DFT results

Ag4Fe2Mo3O14 in R3m
functional: r²SCAN+U
largest atom-resolved magnetic moment: 3.85 μB
Js: 0.00 T
lowest energy among non-FM spin configurations, referenced to FM: -195 meV per magnetic atom

MoO5V2 in C2/c
functional: r²SCAN+U
remark: the magnetic order is undecided
largest atom-resolved magnetic moment: 1.48 μB
Js: 0.38 T
magnitude of the spin polarization at the Fermi level: 96 %
lowest energy among non-FM spin configurations, referenced to FM: -3 meV per magnetic atom

NdFeTe3 in Pnma
functional: HSE06+D3
remark: 4f moments left out
largest atom-resolved magnetic moment: 3.31 μB
Js: 0.28 T

HfMnZn2 in P63mc
functional: r2SCAN
largest atom-resolved magnetic moment: 3.98 μB
Js: 0.00 T
magnitude of the spin polarization at the Fermi level: 0.00 %
lowest energy among non-FM spin configurations, referenced to FM: -40 meV per magnetic atom

Ac2Mn3O9 in I23
functional: r2SCAN
largest atom-resolved magnetic moment: 2.47 μB
Js: 0.00 T
lowest energy among non-FM spin configurations, referenced to FM: -10 meV per magnetic atom

NiO6SiY2 in P21/c
functional: r²SCAN+U
remark: the magnetic order is undecided
largest atom-resolved magnetic moment: 1.70 μB
Js: 0.00 T
lowest energy among non-FM spin configurations, referenced to FM: 0.0 meV per magnetic atom

copper stannate (CuSnO3) in Cc
functional: r²SCAN+U
largest atom-resolved magnetic moment: 0.71 μB
Js: 0.00 T
lowest energy among non-FM spin configurations, referenced to FM: -5 meV per magnetic atom

Mg2TcO4 in Imm2
functional: r2SCAN
largest atom-resolved magnetic moment: 1.39 μB
Js: 0.00 T
lowest energy among non-FM spin configurations, referenced to FM: -106 meV per magnetic atom